First-principles data

Formula  Space group  observed  Method  Remark  Result
CeCo12B6  R-3m, #166  saturation moment per atom 0.284 μB (SrNi12B6 type, 4.2 K)  r2SCAN meta-GGA  -  largest atomic moment 1.36 μB; magnetisation 0.55 T; size of the spin polarisation at Fermi level 20 %
Fe2RhP  I-4, #82  -  r2SCAN meta-GGA  -  largest atomic moment 2.77 μB; magnetisation 1.30 T; size of the spin polarisation at Fermi level 55 %; lead of parallel spins over the best other order 85 meV per magnetic atom
CsF2  I4/mmm, #139  -  r2SCAN meta-GGA  -  largest atomic moment 0.48 μB; magnetisation 0.00 T; lead of parallel spins over the best other order -1 meV per magnetic atom
RbAgV2Se4  R-3m, #166  -  r2SCAN meta-GGA  -  largest atomic moment 1.89 μB; magnetisation 0.00 T; lead of parallel spins over the best other order 0.0 meV per magnetic atom
CrCl2  I41/amd  CrCl2 (distorted rutile, Pnnm): ordered moment 3.86 μB (for Cr)  r2SCAN+U  -  largest atomic moment 3.45 μB; magnetisation 0.00 T; lead of parallel spins over the best other order -12 meV per magnetic atom
CeAg4Bi  F-43m, #216  -  r2SCAN meta-GGA  -  largest atomic moment 1.14 μB; magnetisation 0.00 T; size of the spin polarisation at Fermi level 0.0 %; lead of parallel spins over the best other order -4 meV per magnetic atom
perovskite KCuF3  I4/mcm, #140  ordered moment 0.48 μB (polytype a, for Cu)  r2SCAN+rVV10  -  largest atomic moment 0.73 μB; magnetisation 0.00 T; lead of parallel spins over the best other order -51 meV per magnetic atom
Cs4V3F10  C2/m, #12  -  r2SCAN+U  -  largest atomic moment 2.21 μB; magnetisation 0.00 T; lead of parallel spins over the best other order -79 meV per magnetic atom
MnGaIr2O5F3  Pmn2_1, #31  -  r2SCAN meta-GGA  the magnetic order is undecided  largest atomic moment 4.21 μB; magnetisation 0.00 T; size of the spin polarisation at Fermi level 0.0 %; lead of parallel spins over the best other order -21 meV per magnetic atom
ZnMoF6  R-3, #148  -  r2SCAN+U  the magnetic order is undecided  largest atomic moment 1.13 μB; magnetisation 0.22 T; lead of parallel spins over the best other order 0.0 meV per magnetic atom
MgO3(O2)  Pmm2, #25  -  r2SCAN meta-GGA  -  largest atomic moment 0.30 μB; magnetisation 0.00 T; size of the spin polarisation at Fermi level 100 %
Li11Co6O18  Fdd2, #43  -  r2SCAN+U  -  largest atomic moment 1.07 μB; magnetisation 0.00 T; lead of parallel spins over the best other order -2 meV per magnetic atom
CrVI6  P-31m, #162  -  r2SCAN+rVV10  the magnetic order is undecided  largest atomic moment 3.05 μB; magnetisation 0.21 T; lead of parallel spins over the best other order 1 meV per magnetic atom
KCoF4  Cmcm, #63  -  r2SCAN+U  -  largest atomic moment 3.05 μB; magnetisation 0.00 T; lead of parallel spins over the best other order -126 meV per magnetic atom
Ba2EuMg3Ag3  Amm2, #38  -  GGA-PBE  -  largest atomic moment 6.83 μB; magnetisation 0.00 T; size of the spin polarisation at Fermi level 0.0 %; lead of parallel spins over the best other order -1 meV per magnetic atom
Mg2PdF6  P-31m, #162  -  r2SCAN+rVV10  -  largest atomic moment 1.41 μB; magnetisation 0.00 T; lead of parallel spins over the best other order -1 meV per magnetic atom